We ran r2SCAN meta-GGA on orthorhombic LuCoH$_{3}$ [Cmcm] and found that its ΔE$_{f}$ is -0.51 eV/atom.
We ran r2SCAN+rVV10 on Rh5Co [P-3m1] (remark: doubtful: it includes the strain energy of another functional's geometry) and found that its ΔE$_{f}$ is 0.03 eV/atom.
We ran r2SCAN+rVV10 on triclinic MoPt$_{2}$SeS$_{4}$Te [P1] and found that its ΔE$_{f}$ is -0.42 eV/atom.
When orthorhombic Ti$_{2}$Al [Pnma] is calculated with PET-OMat-S (machine-learned potential), the ΔE$_{f}$ is -0.30 eV/atom.
We ran r2SCAN meta-GGA on tetragonal Ti$_{3}$CoPd$_{2}$ [P4/mmm] (remark: doubtful: it relaxed to a cell whose proportions differ from the given one's by over 8%) and found that its ΔE$_{f}$ is -0.49 eV/atom.
When TaIr2 [Cmmm] is calculated with SCAN+rVV10 (remark: doubtful: it includes the strain energy of another functional's geometry), the ΔE$_{f}$ is -0.75 eV/atom.
When LaBiO3 [R-3] is calculated with SevenNet-l3i5 (machine-learned potential), the ΔE$_{f}$ is -2.32 eV/atom.
When monoclinic SrAuSbSe$_{3}$ [P2$_{1}$/m] is calculated with HSE06 hybrid DFT (remark: doubtful: it includes the strain energy of another functional's geometry), the ΔE$_{f}$ is -0.80 eV/atom.
We ran OFR2 on tetragonal SrRh$_{2}$Sn$_{2}$ [I4/mmm] (remark: doubtful: it includes the strain energy of another functional's geometry) and found that its ΔE$_{f}$ is -0.62 eV/atom.
We ran PET-MAD-S 1.6 (machine-learned potential) on cubic Ga$_{3}$PtAg$_{12}$ [Im$\bar{3}$m] and found that its ΔE$_{f}$ is 0.02 eV/atom.
When trigonal Fe$_{7}$Co$_{2}$ [P$\bar{3}$m1] is calculated with HSE06 hybrid DFT (remark: doubtful: it includes the strain energy of another functional's geometry), the ΔE$_{f}$ is -0.15 eV/atom.
When tetragonal Sr$_{2}$Ca$_{2}$Mg [I4/mmm] is calculated with HSE06 hybrid DFT (remark: doubtful: it includes the strain energy of another functional's geometry), the ΔE$_{f}$ is 0.00 eV/atom.